Simulation summary

clean Ru(0001), one impact of a neutral 5 eV H atom, perpendicular impact, aimed 0.77 Å laterally from a surface Ru atom at the very top and 1.30 Å from a deeper Ru atom 2.0 Å beneath the top, 0 K slab by r2SCAN molecular dynamics (remark: not checked against measurements; one trajectory, not a mean; leaves out the loss to the electrons, which may be larger) -> exit angle of the scattered H from the surface normal 71 deg, scattering angle of reflected H relative to the incident direction 109 deg